{"compound": "Sc5MgRe4", "space_group": "P4/mmm", "method": "PBEsol", "mass density [g/cm3]": 9.16, "density of states at the Fermi level [per eV per atom]": 1.12}
{"compound": "TcTe₂", "space_group": "C2/m", "method": "vdW-DF3-opt2", "volume per atom [Å3/atom]": 24.6}
{"compound": "Cs2Bi2V2MoO12", "space_group": "Cc", "method": "r2SCAN", "heat of formation [eV atom⁻¹]": -2.16}
{"compound": "double perovskite Ba₂NiWO₆", "method": "r2SCAN+U", "maximum atomic magnetic moment μ_max [μB]": 1.73, "magnetization [T]": 0.00, "energy change from FM to the most stable non-FM ordering [meV per magnetic atom]": -12, "measured": "ordered moment = 2.3 μB (perovskite, for Ni, neutron diffraction)"}
{"compound": "Nb₅MoInSn", "space_group": "Pmm2", "method": "r2SCAN", "magnetic moment [μB/atom]": 0.00}
{"compound": "Sc₂Al₄C₃O₃", "space_group": "P6̄m2", "method": "r2SCAN+rVV10", "mass density [g/cm3]": 3.54, "signed distance to the hull of all other phases (positive above) [meV/atom]": 40, "cohesive energy per atom [eV atom⁻¹]": 6.38}
{"compound": "ZrNbGe", "space_group": "I4/mmm", "method": "PBEsol", "mass density [g/cm3]": 7.84, "density of states at the Fermi level [per eV per atom]": 0.48}
{"compound": "Ir₈Pt₈BeSi₇", "space_group": "F4̄3m", "method": "r2SCAN", "mass density [g/cm3]": 15.49, "cohesive energy per atom [eV atom⁻¹]": 6.46, "density of states at the Fermi level [per eV per atom]": 0.36}
{"compound": "YAu₂O₄", "space_group": "I4₁/a", "method": "r2SCAN", "mass density [g/cm3]": 10.06, "signed distance to the hull of all other phases (positive above) [meV/atom]": 32, "cohesive energy per atom [eV atom⁻¹]": 4.64}
{"compound": "NaCoPtO₄", "space_group": "Pmmn", "method": "r2SCAN", "bulk elastic modulus [GPa]": 91}
{"compound": "CaSn3Te4", "space_group": "R3m", "method": "r2SCAN+rVV10", "heat of formation [eV atom⁻¹]": -0.69}
{"compound": "ordered GeSe₀.₇₅S₀.₂₅", "space_group": "R3m", "method": "r2SCAN+rVV10", "magnetic moment [μB/atom]": 0.00}
{"compound": "Cu₂Mg₅Cd₃I₁₈", "space_group": "P321", "method": "r2SCAN+rVV10", "bulk elastic modulus [GPa]": 20}
{"compound": "YGeAsO₆", "space_group": "P3̄1c", "method": "r2SCAN", "LTC in the direction of easiest heat flow at room temperature from the phonon Boltzmann equation at the r2SCAN level [W/m-K]": 16.59}
{"compound": "V₂CrFe", "space_group": "Fm3̄m", "system": "(111) facet, ISPIN = 1", "method": "PBEsol", "WF [eV]": 3.95}
{"compound": "RbKCa₂W₂Re₂O₁₆", "space_group": "P2", "method": "r2SCAN", "mass density [g/cm3]": 5.59, "signed distance to the hull of all other phases (positive above) [meV/atom]": 29, "cohesive energy per atom [eV atom⁻¹]": 5.86}